Computed values

When rock-salt hafnium nitride (Fm-3m, cubic) is calculated with DFT (PBEsol), the formation energy is -1.87 eV per atom. Experiment gives it a formation enthalpy of -373.6 kJ/mol (298.15 K).
When Ti2IrCo5 (Amm2, orthorhombic) is calculated with MACE-MPA-0 (machine-learned potential), the formation energy is -0.31 eV per atom.